First-principles data

Within DFT-PBEsol, the band of the bend of OH bonded to Hf and Si (the lower in wavenumber of 2 such; one mode per cell) at the reacting site before the step Hf-O-H* + ZnEt2 → Hf-O-ZnEt* + C2H6 (earlier: HfCl4 binds at O-H and loses Cl as HCl, then H2O replaces the grafted group's Cl with OH, releasing HCl (three times)) on α-cristobalite SiO2(101) with a single-silanol density of 4.9 nm⁻² (1.6 nm² cell) (remark: such values missed their lab check in r2SCAN+rVV10; less sure, as it couples to atoms that were held) is found to have a harmonic vibrational frequency of 546 cm⁻¹.